DFT results

Calculations on Ba₁₀HgPtV₆O₂₄ in P3m1 with r2SCAN+U yield a magnetic moment of 0.00 μ_B/atom.
Calculations on Al₂Zr₅N₈ in P3̄m1 with DFT-r2SCAN yield a magnetic moment of 0.00 μ_B/atom.
Calculations on Ag₂Cr₃Hf₄Si₃O₂₄ in C2 with DFT-r2SCAN yield a magnetic moment of 0.00 μ_B/atom.
Calculations on MgCu₆Ga₆ in Immm with DFT-r2SCAN yield a magnetic moment of 0.00 μ_B/atom.
Calculations on Li2C2 in P63/mmc with r2SCAN+rVV10 yield a magnetic moment of 0.00 μ_B/atom.
Calculations on K₂Ni₂O₃ in P2₁/c with r2SCAN+U yield a magnetic moment of 0.00 μ_B/atom.
Calculations on Li₂MgTi₄Pt₄In₄ in P4̄2m with DFT-r2SCAN yield a magnetic moment of 0.00 μ_B/atom.
With r2SCAN+U, we obtain for Fe₁₇O₂₅ in C2/m a magnetic moment of 0.00 μ_B/atom.
With DFT-r2SCAN, we obtain for ScZrN2 in P42/mmc a magnetic moment of 0.00 μ_B/atom.
With r2SCAN+rVV10, we obtain for CdAl₂SiN₄ in Pmn2₁ a magnetic moment of 0.00 μ_B/atom.
Calculations on molybdenum sulfide selenide in P6̄m2 with r2SCAN+D4 yield a magnetic moment of 0.00 μ_B/atom.
With r2SCAN+rVV10, we obtain for Li3ScTiV3Co5Ge5 in Cm a magnetic moment of 0.00 μ_B/atom.
With r2SCAN+rVV10, we obtain for Tl₂ScInS₄ in P3̄m1 a magnetic moment of 0.00 μ_B/atom.
With r2SCAN+U, we obtain for Zn₂NiO₄ in Imma a magnetic moment of 0.00 μ_B/atom.
With DFT-HSE06, we obtain for BiMgVO₅ in P2₁/c a magnetic moment of 0.00 μ_B/atom.
Calculations on HfTa₂Sn in P4₂/mmc with DFT-r2SCAN yield a magnetic moment of 0.00 μ_B/atom.
With DFT-r2SCAN, we obtain for SmAl₂C₂ in P3̄m1 (remark: 4f moments left out) a magnetic moment of 0.00 μ_B/atom.
Calculations on RbGaSnTe4 in P4/nbm with r2SCAN+rVV10 yield a magnetic moment of 0.00 μ_B/atom.
With DFT-r2SCAN, we obtain for AgCuSb₂Se₄ in C2/c a magnetic moment of 0.00 μ_B/atom.
Calculations on TlBi in P4/mmm with r2SCAN+rVV10 yield a magnetic moment of 0.00 μ_B/atom.
With DFT-r2SCAN, we obtain for ordered Hf₀.₅Zr₀.₅C in R3̄m a magnetic moment of 0.00 μ_B/atom.
With DFT-r2SCAN, we obtain for Sc₂N in R3̄m a magnetic moment of 0.00 μ_B/atom.
With r2SCAN+rVV10, we obtain for Ga₃Ir₄As₃Se₆ in R3̄ a magnetic moment of 0.00 μ_B/atom.
Calculations on Ca₄CrRhV₂O₁₂ in P1̄ with r2SCAN+U yield a magnetic moment of 0.00 μ_B/atom.
With HSEsol, we obtain for Li2MgSnGeTe4 in R3m a magnetic moment of 0.00 μ_B/atom.
With DFT-r2SCAN, we obtain for δ-aluminium oxyhydroxide in Pmn2₁ a magnetic moment of 0.00 μ_B/atom.
Calculations on TiVPt₄ in Pmmm with DFT-PBEsol yield a magnetic moment of 0.00 μ_B/atom.
With DFT-r2SCAN, we obtain for ordered Ga₁.₅Al₁.₅O₄ in R3m a magnetic moment of 0.00 μ_B/atom.
With DFT-r2SCAN, we obtain for cadmium silicon phosphide in Pna2₁ a magnetic moment of 0.00 μ_B/atom.
Calculations on ordered InAs₀.₈₇₅P₀.₁₂₅ in F4̄3m with r2SCAN+rVV10 yield a magnetic moment of 0.00 μ_B/atom.
With DFT-r2SCAN, we obtain for Mg₄NbRh₅ in P4/m a magnetic moment of 0.00 μ_B/atom.
Calculations on CuPtO2 in Pmmm with r2SCAN+U yield a magnetic moment of 0.17 μ_B/atom.